Computed values

[r2SCAN] Zr4PbCdC2 (P-6m2, No. 187), keeping the Zr4GeCdC2 lattice: reflectance at 589 nm = 51.27 %, refractive index at 589 nm = 2.772, extinction coefficient at 589 nm = 2.920, refractive index at 193 nm = 1.953, extinction coefficient at 193 nm = 1.991
[r2SCAN] face-centered cubic Au, (111) in-plane biaxial strain of -0.75% (remark: doubtful: two programs disagree under PBEsol): reflectance at 589 nm = 73.41 %, refractive index at 589 nm = 0.660, extinction coefficient at 589 nm = 2.679, refractive index at 193 nm = 1.693; vs experiment: unstrained Au (Fm-3m): refractive index 1.45 (at 400 nm)